We ran LDA on CoNi₃ (I4/mmm, No. 139) (+1% strain applied along the [001] axis) and found that its density of states N(E) averaged over approximately EF ± 0.2 eV is 1.298 states/eV per atom, its mean Fermi speed is 2.533 10⁵ m/s, its spin polarization near the Fermi level is -73.01 % and its largest local magnetic moment (spin contribution) is 1.627 μB. Experiment gives unstrained CoNi3 (Fm-3m) an ordered moment of 1.9 μB (for Co, neutron diffraction).

When Zr₄AgCu (C2/m, No. 12) (+1.5% strain applied along the [010] axis) is calculated with PBEsol, the density of states N(E) averaged over approximately EF ± 0.2 eV is 0.656 states/eV per atom, the elastic strain energy is 1.333 meV per atom and the σ_uniaxial (tensile > 0) is 1.501 GPa.

We ran LDA on Hf₂ZrTi₂N₅ (R3m, No. 160) (-0.75% (0001) biaxial strain) and found that its density of states N(E) averaged over approximately EF ± 0.2 eV is 0.336 states/eV per atom, its elastic strain energy is 1.926 meV per atom and its average in-plane stress (σxx + σyy)/2 (tensile > 0) is -3.937 GPa.

We ran LDA on InAl2NSb2 (I-4m2) and found that its density of states N(E) averaged over approximately EF ± 0.2 eV is 0.271 states/eV per atom, its C11 is 52.98 GPa, its C12 is 113.8 GPa, its C13 is 57.65 GPa, its C33 is 70.00 GPa and its C44 is 21.40 GPa.

We ran PBE on Ni₂Si₃ (P-3m1, No. 164) (same cell size and shape as Ni₂Ga₃) and found that its density of states N(E) averaged over approximately EF ± 0.2 eV is 0.520 states/eV per atom.

When WMo (Cmmm) (-0.75% biaxial strain in the (010) plane) is calculated with PW91, the density of states N(E) averaged over approximately EF ± 0.2 eV is 0.544 states/eV per atom, the mean Fermi speed is 7.507 10⁵ m/s and the average in-plane stress (σxx + σyy)/2 (tensile > 0) is -3.630 GPa.

We ran PBE on NiAl₂ (P2₁/m, No. 11) (+2.25% shear deformation between [100] and [010]) and found that its density of states N(E) averaged over approximately EF ± 0.2 eV is 0.455 states/eV per atom, its elastic strain energy is 0.382 meV per atom and its shear component of the stress tensor is 0.457 GPa.

When LuScMn₂O₆ (P-3m1, No. 164) is calculated with LDA, the density of states N(E) averaged over approximately EF ± 0.2 eV is 0.147 states/eV per atom, the spin polarization near the Fermi level is -30.73 % and the largest local magnetic moment (spin contribution) is 3.107 μB.

When gray antimony (Sb) is calculated with PBE+SOC (remark: doubtful: the k-mesh, or the interpolation on it, may be too coarse), the density of states N(E) averaged over approximately EF ± 0.2 eV is 0.062 states/eV per atom.

We ran PBEsol on GdRu₂Ge₂ (I4/mmm, No. 139) (same cell size and shape as GdRu₂Si₂) and found that its density of states N(E) averaged over approximately EF ± 0.2 eV is 0.547 states/eV per atom, its spin polarization near the Fermi level is -8.61 % and its largest local magnetic moment (spin contribution) is 6.805 μB.

We ran PBE on VNbC2 (R-3m) and found that its density of states N(E) averaged over approximately EF ± 0.2 eV is 0.433 states/eV per atom and its mean Fermi speed is 4.827 10⁵ m/s.

When MnFe₄Co₃ (Pm, No. 6) (uniaxially strained by -1.5% along [001], zero transverse strain) is calculated with PBE, the density of states N(E) averaged over approximately EF ± 0.2 eV is 0.897 states/eV per atom, the spin polarization near the Fermi level is 4.13 % and the largest local magnetic moment (spin contribution) is 2.556 μB.